{"compound": "ordered Mg0.5Cd0.5SiP2", "space_group": "I-4, tetragonal", "method": "hybrid DFT (HSE06)", "remark": "doubtful: it includes the strain energy of another functional's geometry", "alloy formation enthalpy from the I-42d parent compounds MgSiP2 and CdSiP2 [meV atom⁻¹]": -2.515}